Calculated properties

* pristine surface of amorphous InGaZnO4, surface Ga atom (bonded to 3 O, and to C of the adsorbate; 1.5 Å below the adsorbate-free surface's top heavy atom) beside reacted GaMe3 (split into C2H6Ga (on O) and CH3 (on Ga)), adsorbed at a surface density of 0.86 × 10¹⁴ per cm²: PBEsol ΔSCF on r2SCAN+rVV10 geometries (remark: its lab check passed, but had no case like this; one small patch, and a learned potential made the glass; other products may be lower) Ga 2p3/2 binding energy shift relative to the substrate peak -0.59 eV